- SrCaGeO4 [Cmcm]: r2SCAN energy of mixing ΔE_mix (reference states: Ca2GeO4 and Sr2GeO4, both in space group I4/mmm) 14.41 meV per atom